DFT results

CuCo3 (C2/m, no. 12) | LAK | near-Fermi-level density of states (DOS, window half-width ≈ 0.4 eV) 0.633 states/eV per atom | spin polarization near the Fermi level -60.56 % | maximum local spin moment 1.908 μ_B
ordered Al0.25Ga0.75As (Pm-3m, no. 221), neutral gallium-site vacancy, cell size N_atoms = 32 | PBE | near-Fermi-level density of states (DOS, window half-width ≈ 0.4 eV) 0.516 states/eV per atom